First-principles data

Calculations on the gas-phase reaction Ni(allyl)2 → Ni(allyl) + allyl with PBE0-D3(BJ) yield a shortest Ni-C distance to the leaving ligand in the reactant of 1.957 Å, a longest Ni-C distance to the leaving ligand in the reactant of 1.997 Å, a total Wiberg-Mayer bond order to the leaving ligand of 1.04, a Bader charge on the leaving ligand in the reactant of -0.27 e and an electronic dissociation energy to unrelaxed fragments of 378 kJ/mol.
With HSE06, we obtain for the Ga_Si–N_O complex in alpha-quartz silica (charge +1, spin 1/2, about C1 symmetry, nucleus: O with 2 Si at 1.58 to 1.61 Å, 3.55 Å from the atom with the most spin) an isotropic ¹⁷O hyperfine coupling a of -1.38 MHz, an axial ¹⁷O hyperfine coupling b (A∥ = a + 2b) of -1.86 MHz, a quadrupole coupling eQVzz/h of ¹⁷O of -5.25 MHz, a field-gradient asymmetry η of 0.30, a net spin on the atom (in its Voronoi cell) of 0.009 electrons and a net p spin on the atom (in its PAW sphere) of 0.008 electrons.
With transition-state theory on optB88-vdW//r²SCAN+rVV10, we obtain for MoOCl4 adsorbed on a full inhibitor layer of acetylacetone (enol) (bound by Hacac → C5H7O2* + ½ H2; 3.3 per nm²) on bare (110) face of molybdenum (A = 1.54 nm², P = 10 Pa) (remark: not checked against measurements; each molecule is taken to wait as the bound ion; the adsorbed precursor is ionized, so this holds only at about one per cell; with estimated vibrations) a log10 of the equilibrium fractional coverage by the intact molecule, ignoring reactions (400 °C) of -0.1.
Calculations on interstitial Si in 4H-SiC in P63mc (4H polytype, charge -1, spin 1/2, about C1 symmetry, nucleus: Si with 4 C at 1.83 to 1.90 Å, 2.76 Å from the atom with the most spin) with DD-PBE0 on HSE06 geometries (remark: this charge is never the stable one) yield a net spin on the atom (in its Voronoi cell) of 0.014 electrons.
With ωB97M-V//ωB97X-D3(BJ), we obtain for the gas-phase dissociative ionization e⁻ + HfCl(OMe)2 → HfCl(OMe)⁺ + OCH3 + 2 e⁻ (remark: not checked against measurements) a thermochemical threshold energy at 0 K of 11.87 eV.
Calculations on Al-doped SiGe (F-43m, 3.7×10²⁰ cm⁻³, 1.56% of Si sites substituted) (long-range-ordered alloy, regularly spaced neutral dopants, constrained to the pristine r2SCAN cell, no SO coupling) with LAK on r²SCAN geometries (remark: not checked against measurements) yield an energy of the conduction valley at L relative to the band edge (undoped host) of 0.451 eV and a change on doping in the energy of the conduction valley at L relative to the band edge of -0.001 eV.
With transition-state theory on PBE0-D3(BJ) with Lindemann falloff, we obtain for the gas-phase reaction AlH(CH3)2 → AlH(CH2) + CH4 (remark: the same calculation in ωB97M-V missed its lab check on main-group rates) a log10 of the rate constant in s⁻¹ (300 °C, in 100 Pa of N2) of -15.6.
With rev-vdW-DF2//r²SCAN+rVV10, we obtain for initially clean InP(110) after adsorption of 16.3 F atoms per nm² (1.47 nm² slab cell) (remark: a rebuilt layer, which a real surface needn't reach; r2SCAN+rVV10 missed its lab check on level shifts) a shift of the vacuum level from the unmodified surface (against the potential deep in the slab) of 0.61 eV.